Simulation summary

We ran MS0 on InY2Zn (P4/mmm, no. 123) (uniaxially strained by +2.4% along [001], zero transverse strain) and found that its density of states within about 0.2 eV of the Fermi level is 0.685 states/eV per atom, its mean Fermi velocity is 3.686 10⁵ m/s, its energy relative to the unstrained cell is 3.445 meV/atom and its uniaxial stress, positive in tension is 2.056 GPa.

When Al2As4Ga5Sb3 (R3m, no. 160) (-1% biaxial strain parallel to (10-10)) is calculated with DFT-HSE06, the calculated band gap is 0.3 eV.